DFT results

| Crystal | Case | Theory | Remark | Result |
|---|---|---|---|---|
| amorphous WO3 with 4.1 OH per nm² (a model of tungsten's native oxide) | HfCl4 adsorbed on a full inhibitor layer of 3-hexyne (bound by hexyne + H* → C6H11*; 2.7 per nm²), less one molecule per cell,, 1.46 nm² cell | r2SCAN+rVV10 | one patch of a glass that a learned potential made; the adsorbed precursor has a lower state, perhaps behind a barrier | nearest-neighbour distance from the molecule's Cl to surface H 1.95 angstrom; nearest-neighbour distance from the molecule's Hf to surface O 2.22 angstrom; elevation of the precursor's Hf above the highest non-hydrogen atom of the undisturbed layer -2.4 angstrom; net Bader charge on the adsorbed molecule -0.03 e |
| NH2/NH-terminated amorphous Si3N4 (4.3 NH2/nm², 4.3 NH/nm²) | HfCl4 adsorbed on a full inhibitor layer of pinacolborane (bound by HBpin + H* → BC6H12O2* + H2; 1.7 per nm²), A = 1.16 nm² per cell | r2SCAN+rVV10 | one patch of a glass that a learned potential made; the slab has a lower form | nearest-neighbour distance from the molecule's Cl to surface H 2.49 angstrom; nearest-neighbour distance from the molecule's Hf to surface N 2.31 angstrom; elevation of the precursor's Hf above the highest non-hydrogen atom of the undisturbed layer -4.1 angstrom; net Bader charge on the adsorbed molecule -0.14 e |
| non-crystalline Al2O3 with 7.2 surface OH groups per square nanometer | MoCl5 adsorbed on a full inhibitor layer of (dimethylamino)dimethyl(3,3,3-trifluoropropyl)silane (bound by SiMe2(C2H4CF3)(NMe2) + H* → SiC5H10F3* + C2H7N; 1.8 per nm²), A = 1.11 nm² per cell | r2SCAN+rVV10 | one patch of a glass that a learned potential made; the slab has a lower form | nearest-neighbour distance from the molecule's Cl to surface H 2.25 angstrom; nearest-neighbour distance from the molecule's Mo to surface O 2.16 angstrom; elevation of the precursor's Mo above the highest non-hydrogen atom of the undisturbed layer -1.7 angstrom; net Bader charge on the adsorbed molecule -0.16 e |
| non-crystalline HfO2 with 6.7 surface OH groups per square nanometer | HfCl4 adsorbed on a full inhibitor layer of methanethiol (bound by MeSH + OH* → CH3S* + H2O; 3.3 per nm²), A = 1.19 nm² per cell | r2SCAN+rVV10 | one patch of a glass that a learned potential made | nearest-neighbour distance from the molecule's Cl to surface H 2.27 angstrom; nearest-neighbour distance from the molecule's Hf to surface O 2.50 angstrom; shortest distance from the molecule's Hf to an inhibitor's S 2.62 angstrom; elevation of the precursor's Hf above the highest non-hydrogen atom of the undisturbed layer -0.2 angstrom; net Bader charge on the adsorbed molecule -0.17 e |